We ran HSE06 hybrid DFT on an O vacancy holding two H in amorphous InGaZnO<sub>4</sub> (cooled at 3 K/ps) (remark: a learned potential made the glass; not checked against measurements; the RPA puts such levels lower in energy) and found that its σ of ε(+2/0) over sites is 0.19 eV and its site-to-site standard deviation of the +2/0 thermodynamic transition level, allowing any energy-lowering hop in each charge state is 0.23 eV.